DFT results

Within rVV10, Y2Br4ICl (#8) is found to have a minimum optical phonon frequency ω_min at the Γ point (imaginary modes negative) of 40.40 cm^-1. Within DFT-PBEsol, Ca4Co (#221) is found to have a V/N of 32.3 A^3/atom.